Simulation summary

H interstitial near the nitrided SiO$_2$/4H-SiC interface on the polar faces, 1.9 Å into the amorphous SiO2 from interface 1, the Si face, (0001), of 4H-SiC against nitrided SiO2, bonded to 1 N at charge +1, bonded to 1 Si at charge -1; HSE06 hybrid DFT (remark: one site in one model; this method missed its lab check); effective correlation energy U (charge 0): -3.03 eV
a-InGaZnO$_4$ (cooled at 270 K/ps) with interstitial O, at a site where it rests at charge 0 as a peroxide ion, with O bonded to Ga at 1.98 Å, Ga at 2.12 Å, and O bonded to In at 2.09 Å, In at 2.22 Å; DD-PBE0 (remark: a learned potential made the glass; not checked against measurements, and a related check on crystals missed; a single hole may be bound too weakly; one site in one model; a lower form of another sort isn't counted); effective correlation energy U: -1.09 eV